Simulation summary

We ran r²SCAN on N replacing O (NO) (site 2 of 3) in Sn5O6 (tin oxide) (space group P21/c, #14) (1 of 24 replaced) (remark: doubtful: it includes the strain energy of another functional's geometry) and found that its ΔE_sub is 4.54 eV.
We ran PET-OMat-S (machine-learned potential) on Cu replacing Zn (CuZn) in Be2ZnTe3 (beryllium zinc telluride) (space group Cc, #9) (1 of 6 replaced) and found that its ΔE_sub is 0.68 eV.
When Co substituting for Ru in Ru2GeSi (space group Fm-3m) (1 in 16) is calculated with r²SCAN, the ΔE_sub is 1.24 eV.
When Si replacing Bi (SiBi) (site 2 of 2) in LaScBi2O6 (lanthanum scandium bismuth oxide) (space group R3, #146) (1 of 6 replaced) is calculated with r²SCAN (remark: doubtful: the cells may differ in a second way, such as a distortion that only some of them made, so their differences needn't come from the stated change), the ΔE_sub is -3.75 eV.
When Sn replacing Ge (SnGe) in Ba2GeP2 (space group P21/c, #14) (1 of 8 replaced) is calculated with HSE06, the ΔE_sub is 0.35 eV.
When Li substituting for Au in NbAu2 (space group Cmcm) (1 in 24) is calculated with vdW-DF (remark: doubtful: it includes the strain energy of another functional's geometry), the ΔE_sub is -0.12 eV.
We ran HSE06 on O replacing N (ON) in Sc2TiSnN (scandium titanium tin nitride) (space group P4/mmm, #123) (1 of 6 replaced) and found that its ΔE_sub is -1.53 eV.
We ran r²SCAN on Nb replacing Ni (NbNi) in wolframite-type nickel molybdate (1 of 4 replaced) (remark: not the ground state; doubtful) and found that its ΔE_sub is -3.05 eV.
We ran r2SCAN+D3(BJ) on Se replacing Cl (SeCl) in SrH12O6Cl2 (space group P321, #150) (1 of 4 replaced) and found that its ΔE_sub is 3.19 eV.
We ran MACE-MPA-0 (machine-learned potential) on Co replacing Ge (CoGe) (4-fold site) in germanium nitride (space group I41/amd, #141) (1 of 12 replaced) and found that its ΔE_sub is 1.79 eV.
We ran optB88-vdW on Bi replacing Sn (BiSn) in Zr-Au-Sn compound Zr6AuSn (space group Pm-3, #200) (1 of 4 replaced) (remark: doubtful: it includes the strain energy of another functional's geometry) and found that its ΔE_sub is 0.68 eV.
When O substituting for N in Sc3GeN2 (space group P63/mmc) (1 in 12) is calculated with r²SCAN (remark: doubtful), the ΔE_sub is -2.24 eV.
When Te replacing Br (TeBr) (site 2 of 2) in Cs4HClBr2 (space group P2/m, #10) (1 of 8 replaced) is calculated with PBEsol, the ΔE_sub is 3.16 eV.
We ran PBEsol+D3(BJ) on As replacing Se (AsSe) in Hg2CdS2Se (space group Cmc21, #36) (1 of 6 replaced) (remark: doubtful: it includes the strain energy of another functional's geometry) and found that its ΔE_sub is 1.82 eV.
We ran r²SCAN on Ge replacing Al (GeAl) (site 2 of 2) in In2AlP3 (indium aluminum phosphide) (space group Pm, #6) (1 of 4 replaced) and found that its ΔE_sub is 2.17 eV.
We ran r²SCAN on Pb replacing In (PbIn) in InGaAl2P4 (indium gallium aluminum phosphide) (space group Amm2, #38) (1 of 4 replaced) and found that its ΔE_sub is 1.99 eV.